Simulation summary

- cubic erbium copper antimonide (Er3Cu3Sb4) (I-43d): r2SCAN (remark: 4f moments left out) magnetization M 0.00 μB/atom
- orthorhombic Hf8Cu5Pb2 intermetallic (Cmmm): SCAN heat of formation -0.14 eV atom⁻¹
- KLa3Eu2 (P-3m1): r²SCAN+rVV10 magnetization M 0.00 μB/atom
- α-MgSO4: r²SCAN0 heat of formation -2.17 eV atom⁻¹; vs expt.: formation enthalpy = -1284.9 kJ/mol, or -2.2195 eV/atom (298 K)
- monoclinic (NH4)3MgZn4In2F15 (C2), (100)-oriented surface: r2SCAN γ_surf 0.44 J m-2
- GaAlSi2C2N2 (Pm): r2SCAN hydrogenic donor binding energy 56.9 meV, effective donor Bohr radius a_D 12.4 Å, ε_static (point-charge screening) 10.2
- Zr2CO (Fd-3m), (100) surface: r2SCAN WF 2.19 eV
- Fe6Ga (R-3m): r2SCAN compression modulus 171 GPa
- monoclinic Tl2Ge7S8 (P2_1/c): vdW-DF3-opt2 volume 22.4 Å³ per atom
- tetragonal LiAgHgSnS4 (I-4): r2SCAN magnetization M 0.00 μB/atom
- NaBiTe2 (C2/c): r²SCAN+rVV10 magnetization M 0.00 μB/atom
- hcp Y (P63/mmc), (0001) surface: r2SCAN γ_surf 1.10 J m-2